DFT results

Crystal, Symmetry, System, Method, Remark, Result
Zr2V3W, R-3m, "neutral point defect Vac_V, 24 atoms per supercell", DFT-r2SCAN, -, mean outward relaxation of the nearest neighbours around the defect 0.011 Å; displacement d_max of the most displaced host atom 0.072 Å
La8GeTe4S3, R-3m, "neutral point defect V_Te (site 1 of 2), 32 atoms per supercell", DFT-r2SCAN, -, mean outward relaxation of the nearest neighbours around the defect -0.061 Å; displacement d_max of the most displaced host atom 0.091 Å
CdZnIn4O8, R3m, "neutral Cd-on-Zn antisite, 56-atom cell", DFT-r2SCAN, -, mean outward relaxation of the nearest neighbours around the defect 0.143 Å; displacement d_max of the most displaced host atom 0.157 Å
Zn7SeTe6, R3m, "neutral point defect V_Te (site 1 of 6), 42 atoms per supercell", DFT-PBEsol, -, mean outward relaxation of the nearest neighbours around the defect -0.418 Å; displacement d_max of the most displaced host atom 0.874 Å
GaAl3As4, R3m, "neutral point defect V_Ga (site 2 of 2), 48 atoms per supercell", DFT-r2SCAN, -, mean outward relaxation of the nearest neighbours around the defect -0.199 Å; displacement d_max of the most displaced host atom 0.228 Å
Ta3NbC2N2, P3m1, "neutral point defect C_N (next to 4 Ta), 32 atoms per supercell", DFT-r2SCAN, -, mean outward relaxation of the nearest neighbours around the defect 0.021 Å; displacement d_max of the most displaced host atom 0.059 Å
SrZnGa, Imm2, "neutral point defect V_Ga, 24 atoms per supercell", DFT-r2SCAN, -, mean outward relaxation of the nearest neighbours around the defect 0.050 Å; displacement d_max of the most displaced host atom 0.285 Å
Pt2NiCu5, Pmmm, "neutral point defect V_Cu (site 3 of 4), 32 atoms per supercell", DFT-r2SCAN, -, mean outward relaxation of the nearest neighbours around the defect -0.021 Å; displacement d_max of the most displaced host atom 0.028 Å
Nb3CrAl2C2, P3m1, "neutral point defect Al_Nb (site 3 of 3), 32 atoms per supercell", DFT-r2SCAN, -, mean outward relaxation of the nearest neighbours around the defect -0.020 Å; displacement d_max of the most displaced host atom 0.035 Å
SrMg4Pd2, P42/mnm, "neutral point defect V_Mg, 28 atoms per supercell", DFT-r2SCAN, -, mean outward relaxation of the nearest neighbours around the defect -0.027 Å; displacement d_max of the most displaced host atom 0.223 Å
Cd3Hg2Te5, Cm, "neutral point defect V_Hg (site 1 of 2), 30 atoms per supercell", DFT-r2SCAN, -, mean outward relaxation of the nearest neighbours around the defect -0.244 Å; displacement d_max of the most displaced host atom 0.258 Å
Ni4ZnO5, C2/m, "neutral point defect Zn_Ni (site 1 of 2), 30 atoms per supercell", DFT-r2SCAN, not the ground state, mean outward relaxation of the nearest neighbours around the defect 0.019 Å; displacement d_max of the most displaced host atom 0.027 Å
Ga2AlNP2, Cm, "neutral Ga-on-Al antisite (next to 1 N), 36-atom cell", DFT-r2SCAN, -, mean outward relaxation of the nearest neighbours around the defect 0.015 Å; displacement d_max of the most displaced host atom 0.031 Å
Ba8Rh3Ag, R-3m, "neutral point defect V_Ba (next to 1 Ag and 2 Rh), 24 atoms per supercell", DFT-r2SCAN, -, mean outward relaxation of the nearest neighbours around the defect -1.114 Å; displacement d_max of the most displaced host atom 3.561 Å
In3Ga5P8, Amm2, "neutral point defect V_Ga (site 2 of 3), 32 atoms per supercell", DFT-r2SCAN, -, mean outward relaxation of the nearest neighbours around the defect -0.124 Å; displacement d_max of the most displaced host atom 0.273 Å
Rh2ZnIn5, P42/m, "neutral point defect V_In (2-fold site), 32 atoms per supercell", DFT-r2SCAN, -, mean outward relaxation of the nearest neighbours around the defect 0.102 Å; displacement d_max of the most displaced host atom 0.264 Å
ScZn2Ga, P4/mmm, "neutral Ga vacancy, 32-atom cell", DFT-r2SCAN, -, mean outward relaxation of the nearest neighbours around the defect 0.036 Å; displacement d_max of the most displaced host atom 0.078 Å
In3Al3PSb5, P3m1, "neutral point defect P_Sb (site 2 of 5), 36 atoms per supercell", DFT-r2SCAN, -, mean outward relaxation of the nearest neighbours around the defect -0.218 Å; displacement d_max of the most displaced host atom 0.227 Å
TiGeO4, Pmc21, "neutral point defect V_Ti, 24 atoms per supercell", DFT-r2SCAN, -, mean outward relaxation of the nearest neighbours around the defect -0.122 Å; displacement d_max of the most displaced host atom 1.424 Å
Ba4RhO, P2/m, "neutral Rh vacancy, 24-atom cell", DFT-r2SCAN, -, mean outward relaxation of the nearest neighbours around the defect 0.058 Å; displacement d_max of the most displaced host atom 0.232 Å
Ti3MoCo2Cu2, P4mm, "neutral point defect V_Mo, 32 atoms per supercell", DFT-PBEsol, doubtful: the result may have an error that comes from the set-up or the analysis, mean outward relaxation of the nearest neighbours around the defect -0.045 Å
Cd7S2Te5, R3m, "neutral point defect V_Cd (site 3 of 7), 42 atoms per supercell", DFT-r2SCAN, -, mean outward relaxation of the nearest neighbours around the defect -0.292 Å; displacement d_max of the most displaced host atom 0.297 Å
Ba2Au5Ge3, P-4m2, "neutral Ba vacancy, 30-atom cell", DFT-r2SCAN, -, mean outward relaxation of the nearest neighbours around the defect -0.050 Å; displacement d_max of the most displaced host atom 0.266 Å
Cs2SiH6, Fm-3m, "neutral point defect V_Si, 36 atoms per supercell", DFT-r2SCAN, -, mean outward relaxation of the nearest neighbours around the defect -0.156 Å; displacement d_max of the most displaced host atom 2.309 Å
Cu2In3Ga, P-4m2, "neutral point defect In_Ga, 24 atoms per supercell", DFT-r2SCAN, -, mean outward relaxation of the nearest neighbours around the defect 0.064 Å; displacement d_max of the most displaced host atom 0.065 Å
InGa5AlAs7, R3m, "neutral As vacancy (site 7 of 7), 42-atom cell", DFT-r2SCAN, -, mean outward relaxation of the nearest neighbours around the defect -0.233 Å; displacement d_max of the most displaced host atom 0.495 Å
HfRhP, P31m, "neutral point defect Hf_Rh, 27 atoms per supercell", DFT-r2SCAN, -, mean outward relaxation of the nearest neighbours around the defect 0.069 Å; displacement d_max of the most displaced host atom 0.175 Å
LiAg2NbSe4, P-42m, "neutral Se-on-Nb antisite, 32-atom cell", DFT-r2SCAN, -, mean outward relaxation of the nearest neighbours around the defect 0.098 Å; displacement d_max of the most displaced host atom 0.100 Å
Sc2TiVO6, R3, "neutral point defect Vac_V, 40 atoms per supercell", DFT-r2SCAN, not the ground state, mean outward relaxation of the nearest neighbours around the defect 0.149 Å; displacement d_max of the most displaced host atom 0.167 Å
NbNiSi2, P4/nmm, "neutral point defect Si_Nb, 32 atoms per supercell", DFT-PBEsol, -, mean outward relaxation of the nearest neighbours around the defect -0.012 Å; displacement d_max of the most displaced host atom 0.057 Å
Rb4KH5, R-3m, "neutral Rb vacancy (site 2 of 2), 40-atom cell", DFT-r2SCAN, -, mean outward relaxation of the nearest neighbours around the defect 0.235 Å; displacement d_max of the most displaced host atom 0.244 Å
SnGe5SSe5, Pm, "neutral Ge-on-Se antisite (site 3 of 5), 24-atom cell", DFT-r2SCAN, -, mean outward relaxation of the nearest neighbours around the defect -0.110 Å; displacement d_max of the most displaced host atom 0.176 Å